Computed values

Within r²SCAN with semicore states, an In atom (bonded to 6 O at 2.08 to 2.32 Å) in amorphous InGaZnO4 (cooled at 3 K/ps) (defect-free, quenched sample 2) (remark: such values missed their lab check, which had only other elements; a learned potential made the glass) is found to have a nuclear quadrupole interaction constant C_Q(¹¹⁵In) of 187 MHz.